Pt$_{3}$In$_{5}$Al [P3m1, #156], -0.5% axial strain in the [0001] direction by DFT (PBEsol) → D(E) averaged from about 0.2 eV below to about 0.2 eV above E$_{F}$ 0.380 states/eV per atom, uniaxial stress σ (positive in tension) -0.516 GPa